We ran HSE06 with spin–orbit coupling on ordered W0.5Mo0.5S2 [#187] and found that its Seebeck coefficient along a at zero doping and T = 900 K is -125 μV K⁻¹.

We ran r2SCAN with spin–orbit coupling on Y2Cl3 [C2/m] (remark: The undoped crystal's own electrons and holes change the coefficient by 10 μV/K or more up to 10¹⁸ per cm³ at 600 K and up to 10²⁰ at 900 K, and the second set's often at heavier doping and lower temperature too. Those values, of which some even have their sign reversed, hang on the gap, and on giving electrons and holes the same relaxation time. r2SCAN usually makes a gap too narrow. HSE06 gives these bands a gap of 1.22 eV) and found that its Seebeck coefficient along the maximum-conductivity direction at zero doping and T = 600 K is -559 μV K⁻¹, its Seebeck coefficient along the maximum-conductivity direction at zero doping and T = 900 K is -454 μV K⁻¹, its thermopower S at 600 K (undoped, direction of second-highest electrical conductivity) is -351 μV K⁻¹, its thermopower S at 900 K (undoped, direction of second-highest electrical conductivity) is -247 μV K⁻¹, its undoped Seebeck coefficient along the third-best conducting direction at 600 K is 24 μV K⁻¹ and its undoped Seebeck coefficient along the third-best conducting direction at 900 K is 22 μV K⁻¹.

When BaSbSe2F [#2] is calculated with r2SCAN with spin–orbit coupling (remark: The undoped crystal's own electrons and holes change the coefficient by 10 μV/K or more up to 10¹⁸ per cm³ at 900 K, and the second set's often at heavier doping and lower temperature too. Those values hang on the gap, and on giving electrons and holes the same relaxation time. r2SCAN usually makes a gap too narrow. HSE06 gives these bands a gap of 1.78 eV), the S (undoped, 900 K) is -663 μV K⁻¹.

We ran r2SCAN with spin–orbit coupling on In2SiTe6 [#15] (remark: The undoped crystal's own electrons and holes change the coefficient by 10 μV/K or more up to 10¹⁹ per cm³ at 900 K, and the second set's often at heavier doping and lower temperature too. Those values, of which some even have their sign reversed, hang on the gap, and on giving electrons and holes the same relaxation time. r2SCAN usually makes a gap too narrow. HSE06 gives these bands a gap of 1.22 eV) and found that its Seebeck coefficient along the maximum-conductivity direction at zero doping and T = 600 K is -659 μV K⁻¹, its Seebeck coefficient along the maximum-conductivity direction at zero doping and T = 900 K is -448 μV K⁻¹, its thermopower S at 600 K (undoped, direction of second-highest electrical conductivity) is 43 μV K⁻¹, its thermopower S at 900 K (undoped, direction of second-highest electrical conductivity) is 104 μV K⁻¹, its undoped Seebeck coefficient along the third-best conducting direction at 600 K is 242 μV K⁻¹ and its undoped Seebeck coefficient along the third-best conducting direction at 900 K is 168 μV K⁻¹.